Computed values

At the transition-state theory on rev-vdW-DF2//r²SCAN+rVV10 (no better than guessing on published processes) level, the initial uptake of bis(cyclopentadienyl)dimethylhafnium with no inhibitor on bare Cu(111) versus hydroxylated monoclinic ZrO2(-111), with 4.5 bridging OH per nm² (precursor at 10 Pa) (remark: this method missed its lab check on sticking probabilities; first steps on ideal surfaces, not a film's selectivity; the limits are for a further step that takes 1 s or no time; this approach missed its lab check on selectivity; uptake on Cu(111) may be too high) shows a lower limit of log10 of the uptake rate on Cu(111) over that on ZrO2 (150 °C) of -11.8, a lower limit of log10 of the uptake rate on Cu(111) over that on ZrO2 (250 °C) of -9.7, a lower limit of log10 of the uptake rate on Cu(111) over that on ZrO2 (350 °C) of -8.1, a upper limit of log10 of the uptake rate on Cu(111) over that on ZrO2 (150 °C) of -6.1, a upper limit of log10 of the uptake rate on Cu(111) over that on ZrO2 (250 °C) of -4.9 and a upper limit of log10 of the uptake rate on Cu(111) over that on ZrO2 (350 °C) of -4.1.